Simulation summary

RbCoP3O9 in P-6c2 / DFT (r2SCAN) / net magnetic moment: 0.0 μB per atom
CdS2Sn in R3m, -0.75% [1-100] uniaxial strain / DFT (LDA) / volume: 25 Å³ per atom